Computed values

Formula, Space group, Method, Result
monoclinic CaLi4TeI4, No. 12, r2SCAN, formation enthalpy -1.43 eV atom⁻¹
tetragonal CoFe4SiB2(110), No. 140, r2SCAN, specific surface energy 2.26 J/m2
rhombohedral Au2Ag6Te3S, No. 155, r²SCAN+rVV10, bulk elastic modulus 58 GPa
BiPaO4, R-3m, HSE06, calculated VBM–CBM gap 4.35 eV